formula & space group & method & formation energy per atom [eV per atom] \\
\hline
NiAs-type scandium monotelluride & - & r2SCAN+rVV10 & -1.35 \\
Zr$_{6}$Ge$_{2}$Si & P$\bar{6}$2m, hexagonal & r²SCAN & -0.79 \\
copper(I) perrhenate (CuReO$_{4}$) & I4$_{1}$/a, tetragonal & r2SCAN+U+rVV10 & -1.45 \\
Nb5As2Se2 & C2/m & r²SCAN & -0.78 \\
TiSrO$_{2}$F & Pnma, orthorhombic & r²SCAN & -3.39 \\
W$_{2}$ScAgO$_{8}$ & C2/c, monoclinic & r²SCAN & -2.41 \\
Sc$_{7}$HgN$_{7}$ & P4/mmm, tetragonal & r²SCAN & -1.93 \\
CrGeSbO6 & P42nm & r2SCAN+U & -1.97 \\
PaTe$_{3}$ & P2$_{1}$/m, monoclinic & vdW-DF-cx & -0.73 \\
Er2RhB6 & Pbam & r²SCAN & -0.74 \\
LiSb3O8 & Immm & HSE & -1.46 \\
Ti$_{4}$Cu$_{4}$La$_{4}$Ba$_{4}$O$_{23}$ & P4/mmm, tetragonal & r²SCAN & -2.89 \\
Ti2GeO6 & Fddd & HSE & -2.67 \\
Al$_{2}$La$_{9}$BaN$_{8}$ & P4mm, tetragonal & GGA-PBEsol & -1.16 \\
Rb4AsBr3 & P21 & r2SCAN+rVV10 & -1.60 \\
AlNbN2 & P63/mmc & r2SCANh & -1.43 \\
ZnRh$_{2}$Fe & P4/mmm, tetragonal & r²SCAN & -0.40 \\
Co$_{9}$Ge$_{4}$B$_{2}$ & I$\bar{4}$2m, tetragonal & r²SCAN & -0.11 \\
Mo$_{2}$BaK$_{2}$O$_{8}$ & R$\bar{3}$m, rhombohedral & r²SCAN & -2.51 \\
Cs$_{2}$Zr$_{6}$TiTa$_{2}$C$_{6}$Bi$_{4}$ & R$\bar{3}$, rhombohedral & r²SCAN & -0.75 \\
ScFeSr$_{2}$O$_{5}$ & P2$_{1}$/c, monoclinic & r2SCAN+U & -2.98 \\
ZnBaH$_{4}$ & Pnma, orthorhombic & r²SCAN & -0.46 \\
Zn3(AsO4)2 & R3 & r²SCAN & -1.50 \\
Pt$_{7}$NiY$_{6}$ & R$\bar{3}$, rhombohedral & r²SCAN & -1.18 \\